Simulation summary

compound	space group	case	functional	result
Al3GaP3As	Cm	Si(Ga), biaxially strained by -1% in the ordered crystal's own (001) plane, 1 out of 4	DFT-PBE	calculated widest band gap in the vicinity of the Fermi level 1.330 eV; calculated energy gap between occupied and unoccupied states 0.000 eV
Al3CuNiPt	R3m	Au(Ni), 1-in-4 replacement	DFT-r2SCAN	lattice constant a 4.054 angstrom; unit cell dimension c 20.40 angstrom; ⟨d⟩ from the doped site to its 10 NNs 2.789 angstrom; relative change in volume per atom 2.240 %
Mo3B2	P4/mbm	V(Mo)^0 (6-fold site), 30-atom simulation cell	DFT-PBE	avg. 1NN radial relaxation around the defect (+ outward, − inward) -0.032 angstrom; maximum host-atom displacement 0.061 angstrom
GaIn2Se3	Cm	freestanding sheet, 1 monolayer	PBE+D3(BJ)	cleavage energy 0.3 J/m²